With r2SCAN, we obtain for interstitial He (He_i) in C2N6Ta2Ti5 (P-1, No. 2) a binding energy (BE) of one additional He atom of -0.99 eV, a ΔV_rel(He_i) of 1.9 Å³ and a He-induced change in net cell magnetic moment (one atom added) of 0.00 Bohr magnetons.

With PBE, we obtain for the (112) surface of CsPt2 (Cmmm) (remark: perhaps lowered by a distortion) a surface energy per unit area of 0.2 J/m2.